CsKCa2Sb2 (P4mm) by LDA -> calculated band gap 1.30 eV